First-principles data

| compound | case | theory | remark | Hf 4f core-level shift relative to the same atom in the defect-free structure [eV] |
|---|---|---|---|---|
| amorphous HfO2/amorphous In3GaZn2O8 heterostructure | Hf atom (bonded to 6 O at 1.98 to 2.26 Å; 2.6 Å from the defect's centre; 3.0 Å into the amorphous HfO2 from the interface) at interstitial H (charge +1; 0.7 Å into the amorphous HfO2 from the interface) in a stack | HSE06 ΔSCF | atoms' shifts narrowly missed their lab check; one small model of the interface; the frozen core made Hf's shifts 21% too large in test molecules | 0.38 |